Computed values

We ran PBE0-D3(BJ)/SMD//B3LYP-D4 with no outer waters on the formation of trigonal-bipyramidal [ScF4(H2O)]⁻(aq) from octahedral [ScF4(H2O)2]⁻(aq) (both singlets) (equation balanced using liquid H2O) (remark: not checked against measurements) and found that its standard Gibbs energy change at 25 °C is 1.3 kJ/mol. We ran r2SCAN+rVV10 on one H2 molecule in non-crystalline Al2SiO5 (transition state at the bottleneck of one cell, in a ring of 3 Al, 3 Si and 6 O atoms, centered 1.82 Å from the nearest atom of the unperturbed glass, shortest contact H–O 2.24 Å) (remark: a learned potential made the glass; bonds of the glass change) and found that its Bader charge of the molecule is -0.01 e, its bond length in the molecule is 0.737 Å, its largest displacement of an atom of the glass is 0.49 Å and its strain energy of the glass is 0.41 eV. When the reaction C2H4* → 2 CH2* on N-terminated ε-TaN(10-11) is calculated with rev-vdW-DF2 (remark: not checked against measurements), the reaction energy (each species adsorbed separately) is -0.25 eV. When one CH4 molecule in a-SiCN:H with 21 at.% H (modeled as Si46N32C26H28) (bottleneck in one amorphous cell, ringed by 10 Si, 4 C and 6 N atoms, centred 1.18 Å from the closest atom of the unperturbed matrix, shortest contact d(H–H) = 1.65 Å) is calculated with r2SCAN+rVV10 (remark: not checked against measurements; the glass is a bond-switching model; for the intact gas, which may also react with the glass), the barrier to permeation (highest point of the easiest path through the glass, relative to the free gas) is 2.90 eV, the barrier to diffusion (highest point of the easiest path through the glass, relative to the lowest site) is 2.71 eV and the zero-point correction to the barrier to permeation is 0.17 eV. We ran r2SCAN on the Tc_{Si} defect in beta-trisilicon tetranitride (space group P63/m) (lowest-energy structure taken separately for each charge) (remark: not checked against measurements) and found that its lowest principal value of the elastic dipole (positive if it expands the crystal) (charge -1, Fermi level at the valence band top) is 6.1 eV, its middle principal value of the elastic dipole (positive if it expands the crystal) (charge -1, Fermi level at the valence band top) is 16.8 eV and its highest principal value of the elastic dipole (positive if it expands the crystal) (charge -1, Fermi level at the valence band top) is 18.3 eV. We ran HISS on O at an interstitial site in low-density amorphous InGaZnO4, ρ = 5.53 g cm⁻³ (at a site where it rests at charge 0 as a peroxide ion, with O bonded to Ga at 1.86 Å, and O bonded to Zn at 2.12 Å, Zn at 2.14 Å, In at 2.22 Å, Fermi level at the conduction band minimum, against ½O2) (remark: a learned potential made the glass; not checked against measurements, and a related check on crystals missed; a single hole may be bound too weakly; one site in one model) and found that its formation energy (charge -1) is 0.43 eV. When tin interstitial in methylated silica glass (SiCOH) with two methyls per three silicon atoms (net charge 0, mean of the cells) is calculated with PBEsol on r2SCAN geometries (remark: not checked against measurements; the glass is a bond-switching model), the barrier to migrate 10 Å from its lowest site is 1.97 eV. We ran r2SCAN+rVV10 on Hf0.5Zr0.5O2:(Sc,Ta) in the polar Pca2₁ phase, on 6.25% and 6.25% of cation sites respectively (stress-free, Hf14Zr14Sc2Ta2O64 SQS supercell, one configuration) (remark: not checked against measurements) and found that its mean optical permittivity is 4.94. When a single Ni atom adsorbed on the Cl-passivated Si(100)-2×1 surface with one Cl per dimer atom is calculated with transition-state theory on PBEsol with r2SCAN+rVV10's prefactor (remark: the same calculation in r2SCAN+rVV10 missed its lab check on barriers; it lies within the top layers, so is no ordinary adatom), the rate per path of hopping in the easiest direction (25 °C) is 3.7e-09 s⁻¹, the rate per path of hopping in the easiest direction (100 °C) is 7.5e-05 s⁻¹, the rate per path of hopping in the easiest direction (250 °C) is 6.1 s⁻¹ and the rate per path of hopping in the easiest direction (400 °C) is 3200 s⁻¹. We ran HSE06 on a Si atom (bonded to 1 H at 1.50 Å, 1 N at 1.75 Å and 2 Si at 2.33 to 2.35 Å; bonded to the added H; 1.3 Å into the Si from the interface) at a regular Si-Si bond with added H (charge -1; 1.2 Å into the Si from the interface) in a stack of nitrided SiO2 on (001) silicon (remark: one small model of the interface; atoms move off their sites) and found that its intrinsic-atomic-orbital (IAO) charge of Si (ground state) is 0.53 e. We ran PBEsol + Landauer transport on the CsCl-type RuAl(110) / 4 atomic planes of hcp Ti(0001) / CsCl-type RuAl(110) junction (bottom-up layer order, 6:10:6 surface meshes in the common cell, largest strain 1.1%, in-plane misorientation of close-packed rows 19° between layers 1 and 2 and 19° between layers 2 and 3) (remark: the same calculation in r2SCAN missed its lab check on sharp joins of pure metals; an idealized interface) and found that its specific resistance is 3.25 fΩ m², its mean electron reflection probability is 81.6 % and its Landauer conductance per area is 0.2511 ×10¹⁵ S/m². When gaseous ReCl (name: rhenium monochloride) is calculated with ωB97M-V//ωB97X-D3(BJ) (remark: a ground state's spin is unsure), the ground-state spin multiplicity is 5.